First-principles data

## Li2 Mn1 O3 in P31m, no. 157
r2SCAN+U results
remark: the magnetic order is undecided
total magnetic moment per atom: 0.50 μB/atom